Computed values

With AM05, we obtain for Ca₆OSSi₂ (space group C2/m) a hole mass (harmonic mean over directions) of 0.204 m_e.
With GLLB-SC, we obtain for Pb2Cl5F (space group I4mm) a hole mass (harmonic mean over directions) of 1.031 m_e.